Computed values

We ran HSE06 on tetragonal (P42/nmc) Hf0.25Zr0.75O2 with Ti on 6.25% of the cation sites (stress-free, one quasi-random Zr23Hf7Ti2O64 cell) (remark: the same calculation in r2SCAN+rVV10 missed its lab check; the cell is held, and may deform if free) and found that its mean static permittivity (at fixed strain) is 58.9, its lowest principal static permittivity (at fixed strain) is 18.8, its middle principal static permittivity (at fixed strain) is 67.9 and its highest principal static permittivity (at fixed strain) is 90.0. We ran ωB97M-V/SMD//B3LYP-D4 on H3O⁺-assisted hydrolysis of HfF3–OHf(OH)3 (a cluster mimicking HfO2) at the Hf–O bond in water (3 further explicit waters, etchant at 1 mol/L, hydrolysis) (remark: this method missed its lab check; the change with temperature is unreliable; the metal has fewer neighbors than in many solids, so may react far more easily than its film; the metal may hold too few waters; ωB97M-V's barriers on metals are below measured ones; forms with a further bridge, which can be much lower, were left out) and found that its Gibbs energy barrier at 80 °C (largest rise from the reactants or any minimum reached first) is 72.5 kJ/mol, its log10 of the Eyring rate per bond in s⁻¹ (80 °C, 1 mol/L of etchant) is 2.1, its Gibbs energy barrier at 160 °C (largest rise from the reactants or any minimum reached first) is 73.2 kJ/mol and its log10 of the Eyring rate per bond in s⁻¹ (160 °C, 1 mol/L of etchant) is 4.1. We ran HSE06 on r2SCAN geometries on an O atom (bonded to 3 Ga; 3.84 Å from the defect) at an O vacancy holding one H (charge +1; as H on metal; the missing O was bonded to 3 Ga; nearest metals Ga at 1.9 Å, Ga at 2.2 Å, Ga at 2.6 Å, Ga at 2.7 Å and Ga at 2.9 Å) in amorphous-phase Ga2O3 (remark: such values missed their lab check; a learned potential made the glass) and found that its quadrupole coupling C_Q of ¹⁷O is 5.43 MHz. When antisite nitrogen on the boron sublattice next to a boron vacancy (NB–VB) in h-boron nitride (P63/mmc) (at the measured lattice, charge -2, spin 1/2, about C1 symmetry, nucleus: N with 1 N at 1.42 Å and 2 B at 1.46 to 1.52 Å, 1.42 Å from the atom with the most spin) is calculated with DD-PBE0 on HSE06 geometries, the isotropic ¹⁴N hyperfine coupling a is -3.68 MHz, the axial ¹⁴N hyperfine coupling b (A∥ = a + 2b) is 1.82 MHz, the quadrupole coupling eQVzz/h of ¹⁴N is 5.30 MHz and the net spin on the atom (in its Voronoi cell) is 0.024 electrons. When a surface Ta atom (bonded to 5 N, and to Cl of the adsorbate; 0.6 Å below the adsorbate-free surface's top heavy atom; one of 2 alike) beside intact adsorbed BCl3 on bare, distorted (100) surface of cubic TaN (coverage 0.65 per nm²) is calculated with r2SCAN ΔSCF on r2SCAN+rVV10 geometries (remark: its lab check passed, but had no case like this; the thin slab distorts; the surface is metastable, as it has a lower form; the slab is probably too thin, so it may be 0.4 eV off; a bond of the surface opens), the core-level Ta 4f7/2 binding-energy shift (relative to the substrate's own line) is -0.15 eV, the initial-state part of the Ta 4f7/2 shift (relative to the substrate's own line) is -0.27 eV and the final-state (screening) part of the Ta 4f7/2 shift (relative to the substrate's own line) is 0.12 eV. We ran harmonic transition-state theory on rev-vdW-DF2 on the elementary step Si3H8* → SiH3SiH2SiH2* + H* on the Co/Si-terminated CoSi(100) surface precovered by 2.6 acac nm⁻² (1.56 nm² cell, acac: acetylacetonate) (remark: this method missed its lab check on clean surfaces' barriers; an adsorbate has partly split; it may split as it lands) and found that its log10 of the forward rate constant in s⁻¹ (200 °C) is 7.6, its log10 of the forward rate constant in s⁻¹ (300 °C) is 8.7 and its log10 of the forward rate constant in s⁻¹ (400 °C) is 9.4. When the recoil ejection of Hf from the surface of reconstructed clean m-HfO2(001) surface, subsequently with S substituted for O at 0.9 nm⁻² (kick along the outward normal to the Hf atom, which has 5 Hf-O and 1 Hf-S bonds to the surface and lies 0.88 Å below the highest atom, 1.06 nm² cell at 0 K) is calculated with r2SCAN (remark: not checked against measurements), the frozen-atom removal energy (to take neutral Hf far away with every atom frozen) is 23.19 eV. We ran transition-state theory on RPBE with r2SCAN+rVV10's prefactor on a single Al adatom at an A step (with a square microfacet) of Os(0001) (remark: the same calculation in r2SCAN+rVV10 missed its lab check on barriers; only a scale, as the barrier is under 3 kT) and found that its rate per path of descending the step by a hop (250 °C) is 3.8e+11 s⁻¹ and its rate per path of descending the step by a hop (400 °C) is 6.4e+11 s⁻¹. We ran r2SCAN on an O atom (bonded to 1 Ga and 2 Zn; 3.40 Å from the defect) at interstitial H (charge -1; as H on metal; nearest metals Zn at 1.6 Å, Ga at 1.8 Å, Zn at 2.9 Å, Ga at 3.0 Å and Ga at 3.3 Å) in amorphous mixed oxide of indium, gallium and zinc in the atomic proportions 1:1:2 (remark: such values missed their lab check; a learned potential made the glass; usually not the lowest form at this charge; includes a lasting rearrangement of the glass) and found that its quadrupole coupling C_Q of ¹⁷O is -4.65 MHz and its field-gradient asymmetry η is 0.79. When an In atom (in C2H6In; bonded to 2 C, and to 2 P of the surface) of the adsorbed product of the step InMe3 → InMe2* + Me* on pristine InP (110) facet (coverage 0.68 per nm²) is calculated with r2SCAN+rVV10 (remark: the product may have lower forms), the shortest bond length In-C is 2.16 Å, the longest bond length In-C is 2.17 Å, the shortest bond length In-P (to the surface) is 2.67 Å, the longest bond length In-P (to the surface) is 2.83 Å and the height above the adsorbate-free surface's top heavy atom is 1.6 Å. When the reaction MoO2(acac)2* → MoO(acac)2* + O* on Mo(321) precovered with 5.4 CO per nm² (1.67 nm² cell, acac: acetylacetonate) is calculated with rev-vdW-DF2 (remark: the surface itself rearranges; the layer rearranges into a higher form than its reference, and a lower one may exist), the Mo-O distance in the transition state (breaking bond) is 2.10 Å, the magnitude of the transition state's imaginary frequency (rigid slab) is 89 cm-1, the net Bader charge on the adsorbate in the transition state is -1.81 e and the zero-point correction to the forward barrier is 0.05 eV. We ran optB86b-vdW on r2SCAN geometries on potassium diffusion by exchange with a vacancy in ZrSi2 (zirconium disilicide) (Cmcm) (on Si's site, paired with a vacancy of Si, axes c < a < b) (remark: the same calculation in r2SCAN missed its lab check) and found that its activation energy of diffusion at a fixed vacancy concentration is 0.73 eV. When the reaction Si-H + HBr → Si-Br + H2 of one molecule with one Si-H bond in a-SiC:H (42 at.% H, Si40C44H60) (at one 1.48 Å bond picked as typical, with the attacked Si bonded to 1 H, 1 C and 2 Si, and the leaving H to 1 Si) is calculated with r2SCAN on r2SCAN+rVV10 geometries (remark: not checked against measurements; the glass is a bond-switching model; other bonds change too; the molecule is no longer intact at the start; includes a lasting rearrangement of the glass), the energy of the molecule beside the bond before it reacts (relative to the free gas and the empty glass) is 0.14 eV. When an yttrium dopant on a zirconium site next to a hydrogen interstitial defect (Y_Zr–H_i) in monoclinic zirconium dioxide (P21/c) (charge +1, spin 1/2, about C1 symmetry, nucleus: O with 2 Zr at 2.08 to 2.13 Å, 1 O at 2.31 Å and 1 Y at 2.47 Å, with the most spin) is calculated with HSE06 (remark: a lower, rearranged state exists), the principal ¹⁷O hyperfine value (smallest in size) is 25.0 MHz, the principal ¹⁷O hyperfine value (middle in size) is 26.7 MHz, the principal ¹⁷O hyperfine value (largest in size) is -222 MHz and the core-polarization part of the isotropic ¹⁷O hyperfine coupling is 71.1 MHz. We ran ωB97M-V/SMD//B3LYP-D4 with no outer waters on the [As(C2H4NO2)(OH)3]⁻ anion in water (seesaw, singlet, ligand bound by 1 amine N; ligand, in any protonation state: glycinate) and found that its Wiberg bond order from As to the ligand's amine N is 0.16, its lowest Wiberg bond order from As to hydroxide is 0.71 and its highest Wiberg bond order from As to hydroxide is 0.81. When CoSi2-on-CoSi2(111) thermal ALD (Si-terminated starting surface, Co2(CO)8 pulse then Si2H6 pulse) (doses: 10 Pa for 2 s then 100 Pa for 10 s, with 5 s purges) is calculated with a mean-field microkinetic model on rev-vdW-DF2 (worse than guessing on published processes) (remark: this model missed its lab check; growth from the precursor alone may be false; the model has no sink for the precursor's carbon, so any that stays limits growth; unlimited, CVD-like growth from an endless supply of gas, with solid C favoured), the net Co growth per cycle (400 °C) is 69 atoms/nm² and the net Si growth per cycle (400 °C) is 140 atoms/nm². We ran RPBE ΔSCF on r2SCAN+rVV10 geometries on a C atom (bonded to 3 H and Al, and to Ru of the surface) of intact adsorbed AlMe2(OiPr) on bare RuAl(110) (coverage 1.00 per nm²) (remark: not checked against measurements; at best metastable, as a reacted form is lower) and found that its core-level C 1s binding-energy shift (relative to C bonded to 3 H and Al in gaseous AlMe2(OiPr), 1.95 Å from its heavy neighbour, after adding the adsorbate-free surface's work function) is -1.31 eV. When the aqueous oxidation of the Si-Si bond of SiH2F-SiH3 (a cluster model of silicon) by H2SO5 (3 further explicit waters, etchant at 1 mol/L, its parts already together, multistep oxidation) is calculated with PBE0-D3(BJ)/SMD//B3LYP-D4 (remark: this method missed its lab check), the Gibbs energy barrier at 25 °C (largest rise from the reactants or any minimum reached first) is 81.0 kJ/mol and the log10 of the Eyring rate per bond in s⁻¹ (25 °C, 1 mol/L of preassociated etchant) is -1.4. We ran binary-encounter-Bethe (BEB) theory on G0W0 levels//ωB97X-D3(BJ) on gaseous MoCp(NO) (name: (cyclopentadienyl)(nitrosyl)molybdenum) (remark: not checked against measurements; a ground state's spin is unsure; spin-contaminated) and found that its total electron-impact ionization cross section at 50 eV is 21.1 Å², its total electron-impact ionization cross section at 70 eV is 22.2 Å², its total electron-impact ionization cross section at 100 eV is 21.5 Å², its total electron-impact ionization cross section at 200 eV is 17.2 Å², its total electron-impact ionization cross section at 500 eV is 10.1 Å² and its total electron-impact ionization cross section at 1000 eV is 6.16 Å². When an O atom (bonded to 2 Ga and 1 Zn; 3.68 Å from the defect) at interstitial H (charge -1; as a hydroxyl; nearest metals Zn at 2.4 Å, Ga at 2.4 Å, Ga at 2.4 Å, Zn at 2.5 Å and Ga at 2.6 Å) in amorphous Ga-Zn mixed oxide with a molar Ga-to-Zn ratio of 2:1 is calculated with r2SCAN (remark: not checked against measurements; a learned potential made the glass; metals trap two of the electrons; includes a lasting rearrangement of the glass; without the cell's charged background, about 0.2 eV higher per unit of positive charge; with the core hole its sign may differ), the initial-state O 1s binding-energy shift (relative to its element's mean in the defect-free film) is 0.16 eV and the initial-state O 1s binding-energy shift (relative to the same atom without the defect) is 0.32 eV. We ran r2SCAN on an O atom (bonded to 1 In and 3 Zn; to 2 In and 2 Zn without the defect; 3.12 Å from the defect) at an O vacancy holding one H (charge -1; as H on metal; the missing O was bonded to 4 In; nearest metals In at 2.0 Å, In at 2.4 Å, Zn at 2.6 Å, In at 2.8 Å and In at 2.8 Å) in amorphous mixed oxide of indium, gallium and zinc in the atomic proportions 10:1:1 (remark: not checked against measurements; a learned potential made the glass; it may ionize in a larger cell; metals trap two of the electrons, and in HSE06 such forms are almost never as stable as charge +1; includes a lasting rearrangement of the glass; without the cell's charged background, about 0.2 eV higher per unit of positive charge; with the core hole its sign may differ) and found that its initial-state O 1s binding-energy shift (relative to its element's mean in the defect-free film) is 0.32 eV and its initial-state O 1s binding-energy shift (relative to the same atom without the defect) is 0.35 eV. We ran HSE06 on antisite gallium on the arsenic sublattice next to a magnesium dopant on a gallium site (GaAs–MgGa) in ZB gallium arsenide (in its lowest form at each charge) and found that its transition level above the valence band top at a hydrostatic volume change of -1.5% (+3/0) is 0.012 eV and its transition level above the valence band top at a hydrostatic volume change of +1.5% (+3/0) is 0.054 eV. We ran optB88-vdW//rev-vdW-DF2 on CH2CH2I on MeCp-covered Ir(111) (MeCp coverage 1.9 nm⁻²) (1.61 nm² cell) (remark: the same calculation in rev-vdW-DF2 missed its lab check on clean surfaces; the clean surface's cell may differ in width) and found that its change in adsorption energy from the clean surface (positive if weaker) is 0.21 eV. We ran ωB97M-V with measured sublimation enthalpies on the reaction WCl5(g) + 5/4 CH3OH(g) → W(s) + 5/4 CO(g) + 5 HCl(g) (remark: this method missed its lab check) and found that its reaction enthalpy at 298 K is 1.02 eV. We ran rev-vdW-DF2 on an ordered monolayer of C6H6O (R-OH → RO* + ½ H2, R = phenyl) on adsorbate-free Ni(111) surface (3.21 molecules per nm², 1 per cell) (remark: not checked against measurements; uncertain by about 0.2 μB) and found that its change in the ferromagnetic slab's spin moment on coating is -0.5 μB per molecule. When the band of the scissor of NH2 bonded to Hf and Si (mixed with the scissor of NH2 bonded to Si; 2 modes per cell) at the reacting site after the step N-H* + HfCl4 → N-HfCl3* + HCl on α-cristobalite SiO2(101) at a coverage of 4.9 NH2 nm⁻² (1.6 nm² cell) is calculated with PBEsol (remark: not checked against measurements; one of several forms of this termination; the product may have lower forms; rough, from few k-points), the infrared intensity (per cell, summed over both in-plane directions) is 21 km/mol. We ran r2SCAN on (111) cleavage with P replacing Ge atoms at the fracture plane in Ge (germanium) (Fd-3m) (1.79 P per nm² or 1 per 4 primitive cells of the plane, neutral cell, cut between atomic planes 2.46 Å apart, with P on the relaxed surface after cleaving) (remark: on a k-mesh that may miss the band edges) and found that its calculated band gap of the slab (with its surface states) is 0.00 eV. When the reaction MoOCl4(g) + Si3H8(g) → MoSi2(s) + SiCl4(g) + 3 H2(g) + H2O(g) is calculated with RPBE//rev-vdW-DF2 (remark: this method missed its lab check, putting depositions too far uphill), the electronic reaction energy is -3.67 eV, the reaction free energy with each gas at 1 bar (200 °C) is -4.93 eV, the reaction free energy with each gas at 1 bar (300 °C) is -5.19 eV and the reaction free energy with each gas at 1 bar (400 °C) is -5.45 eV. When an O atom (neighbours Ga at 1.83 Å (which has 4 O), Ga at 1.92 Å (5 O), In at 2.12 Å (6 O); 3.65 Å from the defect) at an O vacancy (charge 0; the missing O was bonded to 1 In and 2 Ga; nearest metals In at 1.2 Å, Ga at 1.6 Å, Ga at 3.2 Å, Ga at 3.3 Å and Ga at 3.4 Å) in amorphous mixed oxide of indium, gallium and zinc in the atomic proportions 1:4:1 (1 eV broadening, energy scale calibrated to ZnO's measured peak) is calculated with LAK with a full core hole on r2SCAN geometries (remark: not checked against measurements; a learned potential made the glass; includes a lasting rearrangement of the glass), the peak cross-section of the O K-edge absorption (1st of 2 peaks) is 0.91 Mb and the peak cross-section of the O K-edge absorption (2nd of 2 peaks) is 0.77 Mb. When a substitutional antimony dopant next to a substitutional zinc dopant (SbSi–ZnSi) in diamond cubic silicon (Fd-3m) (net spin 1 μB at charge 0 and 0 μB at charge -1) is calculated with HISS (remark: this method missed its lab check), the transition level above valence band (0/-1) is 0.44 eV and the transition level below conduction band (0/-1) is 0.97 eV. When an In monomer on Rh(100) is calculated with PBEsol (remark: the same calculation in r2SCAN+rVV10 missed its lab check on barriers), the hopping diffusion barrier in the easiest direction is 0.552 eV. When the recoil ejection of GeH from the surface of OH/H-terminated Si0.5Ge0.5(100), OH on dimer Si and H on dimer Ge, on alternate sides of the row (kick along the outward normal to the group GeH as a whole, which has 3 Ge-Si bonds to the surface and whose Ge lies 2.14 Å below the highest atom, 1.22 nm² cell at 0 K, one trajectory after a recoil of 8.597 eV, the departing fragment being the kicked atoms with any ligands that hung on them, less any that have broken away) is calculated with r2SCAN molecular dynamics, the magnetic moment within the departing fragment's atomic spheres (at 149.59 fs) is 0.70 μB and the magnetic moment within the departing fragment's atomic spheres (at 193.55 fs) is 0.76 μB.